First-principles data

Q: What does r2SCAN+D3(BJ) give for neutral V_S in ordered PtS0.5Se1.5 (P3m1) (relative to the pure elements, supercell of 24 atoms)?
A: The E_f is 2.2 eV.

Task: estimate the DFT (r2SCAN) result for Mn substituting for Mo (site 1 of 2) in δ-MoN (P63mc) (1 in 16).
Answer: DOS near EF (about ±0.4 eV) 0.381 states/eV per atom

Task: estimate the HISS result for a (010)-oriented surface of intermetallic Ba2ZnSn (P21/m) (9.6 Å slab).
Answer: ionisation energy 2.6 eV

Task: estimate the r2SCAN+D3(BJ) result for YBiCl6 (C2).
Answer: computed largest spacing between adjacent energy levels near the Fermi level 4.518 eV and computed HOMO-LUMO energy gap ΔEHL 4.518 eV

Q: What does N12 give for neutral B_i in intermetallic VMnNi14 (P4/mmm) (calculated in a cell of 32 atoms)?
A: The DOS near EF (about ±0.4 eV) is 1.401 states/eV per atom, the degree of spin polarisation around EF is -12.05 %, the total magnetic moment per cell is 10.88 μ_B and the maximum spin magnetic moment on a single atom is 2.883 μ_B.

Task: estimate the vdW-DF3-opt2 result for Bi substituting for Se in CuGePSe (R3m) (1 in 13).
Answer: DOS near EF (about ±0.4 eV) 0.253 states/eV per atom

Q: What does DFT (PBEsol) give for a (010)-oriented surface of intermetallic Ti3MoPt (Cmcm) (7.9 Å slab)?
A: The WF is 3.9 eV.

Task: estimate the PET-OMat-S (machine-learned potential) result for hafnium iron platinum antimonide (Hf2FePtSb2) (I-42d).
Answer: volume 20 A^3/atom

Q: What does PET-OMat-S (machine-learned potential) give for Ti5In2Bi (I4/mmm)?
A: The elastic stiffness coefficient c44 is 73.79 GPa, the ν (Hill average) is 0.317, the longitudinal acoustic velocity (polycrystalline average) is 4.562 km/s, the transverse acoustic velocity vT in polycrystalline form is 2.363 km/s and the Debye characteristic temperature from elastic data is 294.7 K.

Q: What does TASK give for a (11-20)-oriented surface of mercury tin selenide (HgSnSe) (P3m1) (8.3 Å slab)?
A: The computed band gap Eg is 2.1 eV.

Q: What does r2SCAN+D3(BJ) give for a 2D sheet of HfSn4SSe9 (Cm) (2 monolayers)?
A: The computed min. direct gap is 0.957 eV.

Q: What does DFT (PBEsol) give for the (001) surface of Pd5Ag2 (C2/c) (10.7 Å film)?
A: The DOS near EF (about ±0.2 eV) is 1.597 states/eV per atom.